According to DFT-LDA, a two-dimensional crystal of VSnSe₄ (-1% uniaxial strain along a shortest lattice vector) (remark: doubtful) has a largest spin moment on one atom of 0.000 μB.